amorphous In-Ga-Zn oxide (In:Ga:Zn = 3:1:2), O atom (bonded to 2 In, 1 Ga and 1 Zn at 1.88 to 2.27 Å), defect-free, quenched sample 4 by LAK on r²SCAN geometries (remark: such values missed their lab check; a learned potential made the glass; the sign means little, as η is near 1) -> quadrupole coupling C_Q of ¹⁷O -2.14 MHz
the gas-phase dissociative electron attachment e⁻ + BH(OiPr) → B(OiPr) + H⁻ by B2GP-PLYP-D3(BJ)//ωB97X-D3(BJ) (remark: not checked against measurements) -> thermochemical threshold energy at 0 K 1.87 eV
Pca2_1 HfO$_2$ (111) slab in vacuum (2 cation layers), polar c axis, 4 O replaced by 2 F apiece on each surface per 45 Å² cell, faces labeled by the as-cut polarization by r²SCAN+rVV10 (remark: not checked against measurements; the film left that phase as it relaxed, and what it became depends on the search; the phase may yet survive in DFT; the k-mesh can miss a band edge) -> ionisation energy (polarization's positive face) 8.62 eV, ionisation energy (polarization's negative face) 8.88 eV, electron affinity (polarization's positive face) 3.51 eV, electron affinity (polarization's negative face) 3.77 eV, theoretical band gap (counting any surface states) 5.1 eV
OH-terminated amorphous SiO$_2$ (4.1 OH nm⁻²), reaction O-H* + GaMe3 → O-GaMe2* + CH4 (first ligand exchange), simulation box cross-sectional area: 1.45 nm2 by HSE06-D3(BJ)//r²SCAN+rVV10 with a CCSD(T) cluster correction (remark: r2SCAN+rVV10 missed its lab check on barriers; one patch of a glass that a learned potential made) -> activation barrier (from the adsorbed state) 0.52 eV, transition-state energy (relative to the separated reactants) -0.27 eV, reverse barrier (from the adsorbed products) 1.52 eV, overall barrier (largest rise from any state to a later one, desorption included) 0.52 eV
loss of one H atom from adsorbed CoH(PF$_2$)(PF$_3$)$_2$ to the Al/Co-terminated CoAl(110) surface, leaving Co(PF$_2$)(PF$_3$)$_2$* and H* by optB88-vdW//rev-vdW-DF2 (remark: the same calculation in rev-vdW-DF2 missed its lab check; the program warned about an electronic state) -> activation barrier from the adsorbed reactant 0.11 eV
reaction Hf(N(CH3)2)2(NH)* → Hf(N(CH3)2)2N* + H* on Hf/N-terminated HfN(100) by harmonic transition-state theory on optB88-vdW//rev-vdW-DF2 (remark: the same calculation in rev-vdW-DF2 missed its lab check on barriers; the program warned about an electronic state) -> log10 of the forward rate constant in s⁻¹ (200 °C) -0.2, log10 of the forward rate constant in s⁻¹ (300 °C) 2.0, log10 of the forward rate constant in s⁻¹ (400 °C) 3.6, log10 of the backward rate constant in s⁻¹ (300 °C, per site at unit coverages) -0.3
2H-WSe2 in P63/mmc, S on Se's site by DD-RSH-CAM -> only stable charge 0.00 e
an extra In atom in amorphous SiO2 of low density, charge +1, mean over cells by DFT-r2SCAN (remark: not checked against measurements; the glass is a bond-switching model) -> barrier to migrate 10 Å from its lowest site 0.33 eV
single Ir adatom atop a coherently strained Rh monolayer on Ir(111) by transition-state theory on PBEsol with r²SCAN+rVV10's prefactor (remark: not checked against measurements; the added element's arrangement is assumed) -> rate per path of hopping in the easiest direction (25 °C) 1e+08 s⁻¹, rate per path of hopping in the easiest direction (100 °C) 7.3e+08 s⁻¹, rate per path of hopping in the easiest direction (250 °C) 6.9e+09 s⁻¹, rate per path of hopping in the easiest direction (400 °C) 2.4e+10 s⁻¹
bare InP(110) following hydrogen adsorption, 16.3 × 10¹⁴ cm⁻² H added, periodic surface cell, 1.47 nm² in area by r²SCAN+rVV10 (remark: a rebuilt layer, which a real surface needn't reach) -> number of broken back bonds in the cell 12
Ru(0001)-(1×1)-H with H in fcc sites, reaction BuSH → SBu* + H* (by S-H scission; BuSH = butanethiol), in-plane cell area 1.01 nm², pressure of the gas 10 Pa by transition-state theory on rev-vdW-DF2//r²SCAN+rVV10 (remark: this method missed its lab check on sticking probabilities; assumes that the H is carried off) -> log10 of the net rate per site in s⁻¹, ignoring competing reactions (150 °C) -4.7, log10 of the net rate per site in s⁻¹, ignoring competing reactions (250 °C) -4.0, log10 of the net rate per site in s⁻¹, ignoring competing reactions (350 °C) -3.5, log10 of the net rate per site in s⁻¹, ignoring competing reactions (450 °C) -3.1
appearance of Br⁺ from gaseous SnH$_2$Br$_2$ under electron impact (co-products: SnH$_2$Br + 2 e⁻) by ωB97M-V//ωB97X-D3(BJ) (remark: not checked against measurements) -> thermochemical threshold energy at 0 K 14.95 eV
single Al atom on freestanding 1H-WSe$_2$ monolayer with two adjacent Se vacancies in the top Se layer, adsorbed from below by r²SCAN+rVV10 -> Bader charge of Al 0.90 e, Hirshfeld moment of Al 0.01 μB, net spin moment 1 μB, shortest Al-Se distance 2.67 Å
wurtzite ZnO in P63mc, Ta on Zn's site, charge +3, atom: O with 1 Ta at 1.90 Å and 3 Zn at 2.08 to 2.21 Å, 1.9 Å from the defect by r²SCAN ΔSCF (remark: such values missed their lab check) -> core-level O 1s binding-energy shift (relative to the perfect crystal) 2.16 eV, initial-state part of the O 1s shift (relative to the perfect crystal) 2.20 eV, final-state (screening) part of the O 1s shift (relative to the perfect crystal) -0.04 eV
pseudomorphic Ni on Ir(100), 1 monolayer by r²SCAN+rVV10 -> work function 4.72 eV, shortest distance from the first layer to substrate Ir 2.50 Å, Bader charge per atom of the first layer 0.18 e, magnitude of the top layer's Hirshfeld spin moment per atom 0.75 μB, top layer's d-band centre relative to the Fermi level -1.53 eV
elemental silicon, S$_{\mathrm{Si}}$–Ni$_{\mathrm{i}}$, total magnetic moment 0 μB for q = 0 and 1 μB for q = -1, metastable configuration at q = 0 by DFT-HSE06 (remark: it has rearranged away from the named sites) -> transition level above valence band (0/-1) 0.74 eV, transition level below conduction band (0/-1) 0.40 eV